- InGa2Sb3 (11-20) surface (space group P3m1, #156), film 4.4 angstroms in thickness: PBEsol mean nearest-neighbour (NN) spacing 2.640 Å, vertical distance between the film's topmost and bottommost nuclei 3.074 Å, closest atom–atom distance 2.605 Å
- cubic BaF2 (space group Fm-3m, #225): PBE E_f -3.88 eV atom⁻¹; vs expt.: formation enthalpy = -287.9 kcal/mol (298 K)